Calculated properties

Formula	System	Method	Remark	Ground-state C partial charge from intrinsic atomic orbitals [e]
model 3 of SiO₂ on polar 4H-SiC surfaces	C atom (bonded to 3 Si at 2.00 to 2.01 Å; 0.0 Å from the defect's centre; 0.3 Å into the amorphous SiO2 from the interface at the Si face (0001) of 4H-SiC) at a C dangling bond (backed by three Si, a C adatom on the hollow site) (charge +1; 0.3 Å into the amorphous SiO2 from the interface at the Si face (0001) of 4H-SiC) in a stack	DFT-HSE06	one small model of the interface	-0.42